DFT results

## ScHf$_{3}$Si$_{4}$ (#6)
r2SCAN results
Fermi-level density of states: 0.41 per eV per atom

## La$_{2}$FeAlO$_{6}$ (#148)
r2SCAN+U results
ΔH$_{f}$: -3.26 eV atom⁻¹

## C$_{24}$H$_{12}$Br$_{2}$F$_{8}$N$_{6}$O$_{2}$ (#2)
r2SCAN+rVV10 results
ΔH$_{f}$: -0.24 eV atom⁻¹

## Sc4ZnC2Bi (P-6m2)
r2SCAN results
unscreened plasma frequency: 3.60 eV
root mean square (RMS) electron velocity on the Fermi surface: 4.56 ×10⁵ m/s
bulk resistivity × electron mean free path: 23.2 ×10⁻¹⁶ Ω m²
minimum plasma frequency: 0.53 eV
maximum plasma frequency: 4.39 eV
resistivity–mean free path product along the best axis: 15.8 ×10⁻¹⁶ Ω m²

## BaEuMgSb2 (Cmc21)
r2SCAN+rVV10 results
fractional change in magnetic moment per fractional change in volume: -0.02
hydrostatic bulk modulus: 34.0 GPa

## Li$_{3}$GdAt$_{6}$ (#5)
r2SCAN+rVV10 results
asymptotic Curie temperature: -0.91 K

## VRh$_{6}$Ga (#123)
r2SCAN results
remark: metallic, and in good metals electrons carry most of the heat
ratio of bulk modulus to shear modulus: 2.09
longitudinal wave velocity: 6.10 km/s
transverse sound velocity: 3.30 km/s
mean sound velocity v$_{m}$: 3.68 km/s
θ$_{D}$: 459 K
κ$_{min}$: 1.2 W/(m·K)

## Ti$_{4}$C$_{2}$ON (#10)
r2SCAN results
interband ε$_{2}$ at 0.5 eV: 25
interband ε$_{2}$ at 0.75 eV: 21
interband ε$_{2}$ at 1 eV: 13
interband ε$_{2}$ at 1.25 eV: 14
interband ε$_{2}$ at 1.5 eV: 12
interband ε$_{2}$ at 2 eV: 6.5

## La$_{2}$IrPd (#38)
r2SCAN results
mean imaginary part of the interband dielectric function from 800 to 2500 nm: 20

## Na$_{2}$Pb$_{2}$OsO$_{6}$ (#12)
r2SCAN results
local magnetic moment on Os: 0.95 Bohr magnetons

## CdMn$_{5}$Br$_{12}$ (#12)
r2SCAN+U+rVV10 results
in-plane effective mass of holes: 1.7 m₀
hole DOS effective mass: 3.5 m₀
VB effective density of states at 300 K: 1.6e+20 per cm³
spacing between the uppermost valence band and the next one of like spin: 0.00 eV
energy offset to the valence-band maximum of the other spin channel: 0.07 eV

## Fr$_{2}$KRhF$_{6}$ (#225)
r2SCAN results
K 3p orbital occupancy per atom: 6.0
band center ε_3p − E$_{VBM}$ of occupied K states: -12.33 eV
Rh 4d orbital occupancy per atom: 7.1
band center ε_4d − E$_{VBM}$ of occupied Rh states: -1.72 eV
F 2p orbital occupancy per atom: 5.7
band center ε_2p − E$_{VBM}$ of occupied F states: -3.87 eV